DFT results

rev-vdW-DF2 predicts that the (213) surface of Pt2Si [I4/mmm] (outer planes as cut: Pt/Si/Pt/Pt at depths of 0.0/0.3/0.7/1.3 Å, axes: 4.0 × 4.0 × 6.0 Å) (remark: not checked against measurements) has a surface energy of 1.62 J/m2.

ωB97M-V//ωB97X-D3(BJ) predicts that gaseous MoH2F⁻ (anion of: fluorodihydridomolybdenum) has a ground-state spin multiplicity of 5.

r2SCAN meta-GGA gives Ir [Fm-3m] (in shear on (001) along [100], other stresses relaxed) a shear modulus (at small strain) of 278 GPa.

r2SCAN-D4/SMD//B3LYP-D4 gives the reaction NH3 + Mo(O)2(OH)(OMo(O)2(OH)) → Mo(O)2(OH)(NH2) + Mo(O)2(OH)2 in aqueous solution (undissociated molecules at 1 mol/L in pure water, no explicit solvent) (remark: checked against only a few measurements) a Gibbs energy of reaction at 25 °C of 3.0 kJ/mol.